Computed values

ligand-exchange pathway from PtH₃F₃ + SiH₄ to PtH₄F₂ + SiH₃F in the gas phase by PBE0-D3(BJ)//ωB97X-D3(BJ) (remark: not checked against measurements; a species has a lower, rearranged form; strong spin-orbit coupling is left out; a species is a high-lying triplet, not what would really form) => enthalpy of reaction at 298 K -216.0 kJ mol⁻¹